First-principles data

Task: estimate the HISS+SOC result for the (101) surface of Ca3W2N6 [I4/mmm] (11.4 Å film).
Answer: calculated band gap Eg 1.6 eV

Task: estimate the DFT-PBEsol result for tetragonal Mg2AgGaSe4 [I-42m, No. 121].
Answer: ΔHf -0.8 eV per atom

Q: What does PET-OMAD-S (machine-learned potential) give for an Ag substitutional on Ge (Ag_Ge) (next to 6 Pd and 3 Ti) in hexagonal TiPdGe [P-62m, No. 189] (1 out of 9)?
A: The energy of substitution is 1.9 eV.

Q: What does SG4 give for the (110) facet of tetragonal TiIrCoAl [P4mm, No. 99] (8.5 Å thin film) (remark: doubtful: it includes the strain energy of another functional's geometry)?
A: The E_surf is 2.0 J m⁻².